{"compound": "(100) Nb1 Ta7 surface", "space_group": "No. 139", "system": "11.6 Å film", "method": "vdW-DF2", "remark": "doubtful: it includes the strain energy of another functional's geometry", "E_surf [J/m2]": 1.99}
{"compound": "(010) Ge1 Ni2 Si1 Ti2 surface", "space_group": "No. 26", "system": "14.0 Å film", "method": "SevenNet-l3i5 (machine-learned potential)", "E_surf [J/m2]": 1.71}
{"compound": "(110) Pd1 Ti1 Zr1 surface", "space_group": "No. 123", "system": "9.0 Å film", "method": "EAM (force field)", "E_surf [J/m2]": 1.44}
{"compound": "(010) Si1 Ti1 surface", "space_group": "No. 63", "system": "9.3 Å film", "method": "DFT (LDA)", "remark": "doubtful: it includes the strain energy of another functional's geometry", "E_surf [J/m2]": 2.16}
{"compound": "Ba5Sr4", "space_group": "I4/mmm", "system": "(100) surface, 21.5 Å film", "method": "PET-MAD-S 1.6 (machine-learned potential)", "E_surf [J/m2]": 0.34}
{"compound": "(100) P3 Pd4 Sr2 surface", "space_group": "No. 119", "system": "8.4 Å film", "method": "PET-OMat-S (machine-learned potential)", "E_surf [J/m2]": 0.95}
{"compound": "(10-10) Ag3 In1 Mg2 surface", "space_group": "No. 164", "system": "8.1 Å film", "method": "DFT-HSE06", "remark": "doubtful: it includes the strain energy of another functional's geometry", "E_surf [J/m2]": 0.83}
{"compound": "(100) Mg2 S5 Zn3 surface", "space_group": "No. 44", "system": "3.9 Å film", "method": "DFT-r2SCAN", "E_surf [J/m2]": 0.49}
{"compound": "(11-20) Se1 Zn1 surface", "space_group": "No. 160", "system": "9.9 Å film", "method": "Stillinger-Weber (force field)", "E_surf [J/m2]": 0.95, "experiment": "Se1 Zn1 (F-43m): surface energy 0.6 J/m² ((110) face, fracture energy, fracture experiments)"}
{"compound": "BaRuIrGe2", "space_group": "I-4m2", "system": "(100) surface, 17.1 Å film", "method": "DFT-HSE06", "remark": "doubtful: it includes the strain energy of another functional's geometry", "E_surf [J/m2]": 1.48}
{"compound": "Ni2In2Bi", "space_group": "P3m1", "system": "(11-20) surface, 6.6 Å film", "method": "DFT-HSE06", "remark": "doubtful: it includes the strain energy of another functional's geometry", "E_surf [J/m2]": 0.70}
{"compound": "(100) C1 V3 surface", "space_group": "No. 59", "system": "8.3 Å film", "method": "PET-OMat-S (machine-learned potential)", "E_surf [J/m2]": 2.45}
{"compound": "(110) Al1 Fe2 W1 surface", "space_group": "No. 123", "system": "12.1 Å film", "method": "DFT-HSE06", "remark": "doubtful: it includes the strain energy of another functional's geometry", "E_surf [J/m2]": 2.75}
{"compound": "CsInBr3", "space_group": "Fm-3m", "system": "(110) surface, 16.1 Å film", "method": "DFT-HSE06", "E_surf [J/m2]": 0.09}
{"compound": "(110) Cu1 Ga1 Y2 surface", "space_group": "No. 123", "system": "12.1 Å film", "method": "DFT-r2SCAN", "E_surf [J/m2]": 1.13}
{"compound": "(010) Na2 Ni2 S4 Ti1 surface", "space_group": "No. 12", "system": "7.0 Å film", "method": "SevenNet-0 (machine-learned potential)", "E_surf [J/m2]": 0.49}
{"compound": "(010) Co2 Ni1 Pt6 surface", "space_group": "No. 69", "system": "11.2 Å film", "method": "MACE-MPA-0 (machine-learned potential)", "E_surf [J/m2]": 1.67}
{"compound": "Ti2Mo2N3", "space_group": "I4/mmm", "system": "(100) surface, 4.2 Å film", "method": "DFT-HSE06", "remark": "doubtful: it includes the strain energy of another functional's geometry", "E_surf [J/m2]": 1.76}
{"compound": "MnAuAg", "space_group": "I4mm", "system": "(110) surface, 11.7 Å film", "method": "DFT-HSE06", "remark": "doubtful: it includes the strain energy of another functional's geometry", "E_surf [J/m2]": 0.91}
{"compound": "(0001) Pt3 U1 surface", "space_group": "No. 194", "system": "7.4 Å film", "method": "PET-OMat-S (machine-learned potential)", "E_surf [J/m2]": 1.20}
{"compound": "CaHf4Zn5", "space_group": "P4/mmm", "system": "(110) surface, 4.7 Å film", "method": "DFT-HSE06", "remark": "doubtful: it includes the strain energy of another functional's geometry", "E_surf [J/m2]": 1.55}
{"compound": "(100) Cu1 Rh1 Si2 Zr1 surface", "space_group": "No. 119", "system": "3.7 Å film", "method": "DFT-PBEsol", "E_surf [J/m2]": 2.23}
{"compound": "(100) Na2 O4 Rb1 Sb1 surface", "space_group": "No. 121", "system": "8.9 Å film", "method": "r2SCAN+D3(BJ)-ATM", "E_surf [J/m2]": 0.68}
{"compound": "La2O", "space_group": "P4/mmm", "system": "(110) surface, 10.2 Å film", "method": "BLYP", "remark": "doubtful: it includes the strain energy of another functional's geometry", "E_surf [J/m2]": 0.58}
{"compound": "BaZn2Al5", "space_group": "Immm", "system": "(100) surface, 10.6 Å film", "method": "PET-OMAD-S (machine-learned potential)", "E_surf [J/m2]": 0.65}
{"compound": "(10-10) Ru1 Ti4 surface", "space_group": "No. 166", "system": "5.1 Å film", "method": "DFT-HSE06", "remark": "doubtful: it includes the strain energy of another functional's geometry", "E_surf [J/m2]": 2.55}
{"compound": "TiAgCuAl", "space_group": "P4mm", "system": "(110) surface, 8.0 Å film", "method": "TM", "remark": "doubtful: it includes the strain energy of another functional's geometry", "E_surf [J/m2]": 1.88}
{"compound": "(010) Al4 Ir1 Rh1 surface", "space_group": "No. 12", "system": "5.4 Å film", "method": "r2SCAN+SOC", "remark": "doubtful: it includes the strain energy of another functional's geometry", "E_surf [J/m2]": 2.36}
{"compound": "(010) Ni1 Pd2 Te6 surface", "space_group": "No. 12", "system": "6.0 Å film", "method": "DFT-r2SCAN", "E_surf [J/m2]": 0.53}
{"compound": "(10-10) In1 La1 Rh1 surface", "space_group": "No. 189", "system": "6.5 Å film", "method": "DFT-r2SCAN", "E_surf [J/m2]": 1.08}
{"compound": "(100) Al2 As1 Ga4 Sb5 surface", "space_group": "No. 5", "system": "12.8 Å film", "method": "DFT (LDA)", "remark": "doubtful: it includes the strain energy of another functional's geometry", "E_surf [J/m2]": 0.71}
{"compound": "(11-20) P1 Pt1 Y1 surface", "space_group": "No. 187", "system": "8.2 Å film", "method": "DFT (LDA)", "remark": "doubtful: it includes the strain energy of another functional's geometry", "E_surf [J/m2]": 1.75}